Li₃NbO₄ (C2/m), element: Li by r²SCAN → capacity on filling it with Li 145 mAh/g
VO₂(B) (C2/m) by r²SCAN → capacity on filling it with Li 79 mAh/g, largest strain on filling it with Li 4.6 %